{"formula": "S solute atom at the [001] symmetric tilt Σ5 (310) grain boundary in face-centred cubic Rh", "case": "solute concentration at the boundary of 1 atom/0.91 nm²", "xc": "r2SCAN", "remark": "not checked against measurements", "E(solute at its as-cleaved free-surface site) − E(solute on a substitutional site in bulk Rh) [eV]": -3.80}